Computed values

Compound	Space group	System	Method	Remark	(PF/τ)_max (300 K) [×10¹⁰ W/(m K² s)]	(PF/τ)_max (600 K) [×10¹⁰ W/(m K² s)]	(PF/τ)_max (900 K) [×10¹⁰ W/(m K² s)]
monoclinic O6Si2Zr	C2/c	mobile electrons	HSE06 + spin-orbit coupling	The electrons are so heavy that they may hop rather than move in bands, which the calculation assumes	12	12	12